AlAu2Mg [No. 194] by r²SCAN+D3(BJ)-ATM → electronic density of states near the Fermi level (within about 0.2 eV) 0.204 states/eV per atom
AuCuIn8(010) surface [No. 21], 17.9 Å film by LDA (remark: doubtful) → electronic density of states near the Fermi level (within about 0.2 eV) 0.379 states/eV per atom